4H-silicon carbide, F_C–P_C center, 4H polytype, charge +1, spin 1/2, on the quasi-cubic site of C and the quasi-cubic site of C, about C1 symmetry, nucleus: Si with 3 C at 1.86 to 1.88 Å, with the most spin by DD-PBE0 on HSE06 geometries → net spin on the atom (in its Voronoi cell) 0.388 electrons
OH-terminated α-Al2O3(0001) with terminal and bridging OH densities of 5.1 and 5.1 nm⁻², respectively, surface O atom (bonded to H and Al, and to Hf of the adsorbate; level with the adsorbate-free surface's top heavy atom; one of 2 alike) beside intact adsorbed HfCl4, surface coverage 0.73 nm⁻² by r²SCAN on r²SCAN+rVV10 geometries (remark: a bond of the surface opens) → Bader charge of O (ground state) -1.44 e, Bader charge of O (with the core hole, counting its charge) -0.88 e, range of the initial-state O 1s shifts over the like atoms (highest less lowest) 0.05 eV